Simulation summary

r2SCAN run on Cs₂SrN₁₂ (Cmcm, orthorhombic) finished: hole mass (along c) = 7.3 m_e, hole mass (along a) = 38 m_e
r2SCAN run on wolframite-type indium orthotantalate finished: hole mass (along c) = 2.5 m_e, hole mass (along a) = 3.1 m_e, hole mass (along b) = 3.3 m_e
r2SCAN+rVV10 run on NpI₄ (C2/c, monoclinic) finished: hole mass (along b) = 1.6 m_e, hole mass (at 2° from [101]) = 1.6 m_e, hole mass (at 30° from c) = 20 m_e
r2SCAN+rVV10 run on AuRbP (Cmce, orthorhombic) finished: hole mass (along c) = 0.49 m_e, hole mass (along a) = 0.50 m_e, hole mass (along b) = 40 m_e
r2SCAN run on TcInLi₄O₆ (C2, monoclinic) finished: hole mass (along b) = 3.0 m_e, hole mass (at 8° from a) = 4.2 m_e, hole mass (at 8° from the normal to the ab plane) = 6.4 m_e
r2SCAN run on TaZrBiO₆ (P3̄1c, trigonal) finished: hole mass (in the ab plane) = 0.58 m_e, hole mass (along c) = 0.63 m_e
r2SCAN run on TmHo₂TbN₄ (P2/m, monoclinic) finished: hole mass (along b) = 0.47 m_e, hole mass (at 5° from [101]) = 0.49 m_e, hole mass (at 5° from [10−1]) = 0.51 m_e
r2SCAN+rVV10 run on InGeTe₃ (R3̄, rhombohedral) finished: hole mass (in the ab plane) = 0.41 m_e, hole mass (along c) = 1.0 m_e
r2SCAN run on Np₃LiRb₂O₁₂ (R3̄m, rhombohedral) finished: hole mass (in the ab plane) = 4.5 m_e, hole mass (along c) = 3.7 m_e
r2SCAN run on AlZn₂AgS₄ (I4̄2m, tetragonal) finished: hole mass (in the ab plane) = 1.7 m_e, hole mass (along c) = 1.5 m_e
r2SCAN+rVV10 run on AgC₁₂N₂H₈Cl (C2, monoclinic) finished: hole mass (along c) = 0.81 m_e, hole mass (along b) = 6.0 m_e, hole mass (normal to the bc plane) = 29 m_e
r2SCAN+rVV10 run on C₂₂H₂₇Cl₂NPb (C2, monoclinic) finished: hole mass (at 21° from [101]) = 6.3 m_e, hole mass (along b) = 9.7 m_e, hole mass (at 5° from [10−1]) = 9.8 m_e
r2SCAN run on V₂NpLi₃S₆ (C2/m, monoclinic) finished: hole mass (along b) = 6.3 m_e, hole mass (at 10° from the normal to the ab plane) = 8.6 m_e, hole mass (at 10° from a) = 34 m_e
r2SCAN+U run on Ni₃Li₂O₆ (P1̄, triclinic) finished: hole mass (at 18° from a) = 1.4 m_e, hole mass (at 22° from the normal to the ac plane) = 3.1 m_e, hole mass (at 15° from [10−1]) = 5.6 m_e
r2SCAN+rVV10 run on PaNa₃Ge₂Se₆ (C2/m, monoclinic) finished: hole mass (along a) = 0.52 m_e, hole mass (along b) = 0.62 m_e, hole mass (normal to the ab plane) = 4.7 m_e
r2SCAN+rVV10 run on Mo₂Se₃S (P3m1, trigonal) finished: hole mass (in the ab plane) = 0.80 m_e, hole mass (along c) = 1.6 m_e